Within r2SCAN, monoclinic Mg2Rh3In5 in C2/c is found to have a distance between the nearest rhodium and indium atoms of 2.60 Å and a distance between the nearest magnesium and rhodium atoms of 2.62 Å. Within r2SCAN, monoclinic Cs5RbF6 in C2/m is found to have a distance between the nearest rubidium and fluorine atoms of 2.88 Å and a distance between the nearest cesium and fluorine atoms of 2.97 Å. Within r2SCAN+rVV10, trigonal Gd2H2IBr3 in P3m1 is found to have a distance between the nearest gadolinium and hydrogen atoms of 2.25 Å, a distance between the nearest gadolinium and bromine atoms of 2.95 Å and a distance between the nearest hydrogen and iodine atoms of 3.10 Å. hexagonal La8CoIn3 in P6_3mc was studied in r2SCAN, where its distance between the nearest lanthanum and cobalt atoms equals 2.84 Å and its distance between the nearest lanthanum and indium atoms equals 3.27 Å.